Relaxed structures from a DFT study of B on C's site next to Ga on Si's site in SiC (P63mc); 4H polytype, on the C site with 4 Si at 1.89 Å and the Si site with 4 C at 1.89 to 1.90 Å

They can include metastable forms, forms that only their symmetry keeps from distorting, and reference structures, such as a clean host or a free molecule. Many lattices were held, and may come from another functional. Learned potentials proposed many of the starting structures, and made any amorphous part.

A supercell with the defect (1 B, 79 C, 1 Ga and 79 Si atoms), relaxed in r2SCAN:
160
Lattice="-6.1558 10.6622 0 7.6948 -2.6655 -10.0772 -12.3116 -5.3311 0" pbc="T T T"
Si -6.155 0 -10.074
Si -3.078 -0.003 -10.074
Si -7.693 2.67 -10.074
Si -4.613 2.666 -10.074
Si 1.539 2.674 -10.074
B -10.775 2.424 -8.281
C -6.257 -5.314 -8.244
C -2.971 -5.307 -8.241
C -7.705 -2.662 -8.194
C -4.616 -2.681 -8.189
C -1.531 -2.659 -8.191
C 1.525 -2.66 -8.19
C 4.566 -2.661 -8.187
C -9.23 -0.011 -8.19
C -6.149 -0.004 -8.185
C -3.079 -0.006 -8.187
C -0.007 0.006 -8.189
C 3.051 0.007 -8.191
C -7.641 2.669 -8.181
C -4.598 2.664 -8.187
C -1.539 2.662 -8.189
C 1.536 2.676 -8.186
C -6.128 5.334 -8.188
C -3.076 5.333 -8.188
C -0.012 5.315 -8.189
Si -6.167 -3.555 -7.561
Si -3.061 -3.555 -7.564
Si 0.001 -3.554 -7.559
Si -4.615 -0.899 -7.557
Si -1.54 -0.885 -7.558
Si 1.525 -0.885 -7.561
Si 4.583 -0.885 -7.56
Si -6.126 1.776 -7.553
Si -3.073 1.772 -7.557
Si -0.001 1.782 -7.559
Si 3.068 1.779 -7.558
Si -7.659 4.448 -7.557
Si -4.606 4.442 -7.557
Si -1.552 4.435 -7.554
Si -3.104 7.111 -7.557
Ga -4.61 -6.074 -7.498
Si -7.682 -0.89 -7.55
Si -9.139 1.781 -7.497
Si 1.534 4.454 -7.548
Si -0.094 7.099 -7.503
C -7.699 -6.223 -5.662
C -9.236 -3.553 -5.665
C -6.156 -3.568 -5.666
C -3.079 -3.567 -5.667
C -10.774 -0.878 -5.658
C -7.691 -0.894 -5.66
C -4.619 -0.898 -5.665
C -1.541 -0.891 -5.666
C 1.535 -0.887 -5.666
C -6.148 1.773 -5.659
C -3.077 1.773 -5.665
C -0.001 1.781 -5.667
C -7.688 4.439 -5.658
C -4.615 4.441 -5.662
C -1.544 4.442 -5.663
C -6.158 7.107 -5.664
C -3.087 7.109 -5.662
C -12.338 1.769 -5.621
C -9.207 1.77 -5.62
C -10.771 4.427 -5.549
Si -6.163 -5.344 -5.015
Si -7.692 -2.674 -5.04
Si -4.617 -2.676 -5.042
Si -1.542 -2.67 -5.045
Si -9.226 -0.005 -5.025
Si -6.152 -0.003 -5.036
Si -3.081 -0.005 -5.046
Si -0.003 0.003 -5.047
Si 3.077 -0.001 -5.043
Si -10.773 2.65 -5.016
Si -7.678 2.667 -5.018
Si -4.613 2.664 -5.038
Si -1.541 2.667 -5.044
Si 1.539 2.672 -5.044
Si -9.223 5.32 -5.014
Si -6.152 5.331 -5.037
Si -3.081 5.334 -5.039
Si -0.008 5.327 -5.024
Si -4.621 7.999 -5.043
Si -1.553 7.998 -5.02
C -9.23 -5.332 -3.158
C -10.77 -2.659 -3.161
C -7.691 -2.67 -3.154
C -4.617 -2.67 -3.153
C -3.085 -0.003 -3.162
C -0.002 0.005 -3.16
C -4.618 2.666 -3.153
C -1.542 2.672 -3.162
C -3.079 5.337 -3.153
C -7.699 7.995 -3.158
C -4.615 8 -3.156
C -12.313 -0.005 -3.14
C -9.231 -0.002 -3.143
C -6.156 -0.002 -3.15
C -13.857 2.668 -3.136
C -10.772 2.651 -3.129
C -7.688 2.669 -3.136
C -12.317 5.33 -3.131
C -9.224 5.332 -3.13
C -6.153 5.334 -3.147
Si -10.762 -4.435 -2.543
Si -7.695 -4.442 -2.511
Si -12.311 -1.781 -2.52
Si -9.225 -1.777 -2.524
Si -6.153 -1.78 -2.52
Si -3.079 -1.777 -2.524
Si -13.852 0.888 -2.514
Si -10.771 0.88 -2.507
Si -7.692 0.889 -2.515
Si -4.618 0.889 -2.522
Si -1.552 0.895 -2.545
Si -15.392 3.559 -2.515
Si -12.311 3.55 -2.509
Si -9.232 3.551 -2.51
Si -6.152 3.559 -2.513
Si -3.083 3.559 -2.529
Si -10.771 6.217 -2.513
Si -7.69 6.222 -2.512
Si -4.616 6.224 -2.52
Si -6.158 8.883 -2.544
C -10.75 -4.428 -0.665
C -1.563 0.904 -0.667
C -6.157 8.871 -0.654
C -12.31 -1.782 -0.626
C -9.217 -1.77 -0.64
C -6.15 -1.775 -0.626
C -13.849 0.888 -0.62
C -10.771 0.883 -0.615
C -7.692 0.893 -0.623
C -4.62 0.893 -0.626
C -15.388 3.56 -0.619
C -12.31 3.553 -0.616
C -9.234 3.554 -0.617
C -6.158 3.563 -0.621
C -3.091 3.566 -0.643
C -13.847 6.221 -0.618
C -10.77 6.222 -0.62
C -7.693 6.225 -0.618
C -4.617 6.229 -0.624
C -9.233 8.889 -0.627
Si -0.002 0.033 -0.104
Si -10.753 -2.66 -0.021
Si -7.688 -2.663 0
Si -12.311 -0.008 0
Si -9.228 0 -0.002
Si -6.157 0.002 -0.001
Si -3.081 0.004 -0.002
Si -16.928 2.677 -0.004
Si -7.695 2.669 0.001
Si -4.622 2.671 -0.003
Si -1.557 2.672 -0.025
Si -9.233 5.332 0.001
Si -3.081 5.335 -0.007
Si -10.77 7.998 0.001
Si -7.697 8.004 -0.001
